crystal & case & theory & remark & spacing between cation layers 7 and 8 (counted from the polarization's positive face) [Å] \\
\hline
a free-standing (011) film of 8 cation layers cut from polar orthorhombic (Pca21) Hf0.5Zr0.5O2 & polar axis c, Hf and Zr in alternate planes, at -1.5% biaxial strain, bare, faces named by its polarization as cut & r²SCAN+rVV10 & not checked against measurements; the film left that phase as it relaxed, and what it became depends on the search & 1.181 \\
a free-standing (011) film of 8 cation layers cut from polar orthorhombic (Pca21) HfO2 & polar axis c, 1×2 cell, with 1 × (F⁻ added on the positive face and O replaced by F on the negative face) per 74 Å² cell & r²SCAN+rVV10 & not checked against measurements & 1.530 \\